compound & case & method & remark & shortest bond length Al-Ni [Å] & longest bond length Al-Ni [Å] & shortest bond length Al-Al [Å] & longest bond length Al-Al [Å] & shortest bond length Al-F (to the adsorbate) [Å] & longest bond length Al-F (to the adsorbate) [Å] \\
\hline
clean NiAl(110) & surface Al atom (bonded to 6 Ni and 2 Al, and to 2 F of the adsorbate; 0.5 Å above the adsorbate-free surface's top heavy atom) beside reacted WF6 (split into F5W (on Al and Ni) and F (on Al)), surface concentration Γ = 1.08 nm⁻² & r2SCAN+rVV10 & other products may be lower & 2.50 & 2.93 & 2.86 & 2.97 & 1.83 & 1.93 \\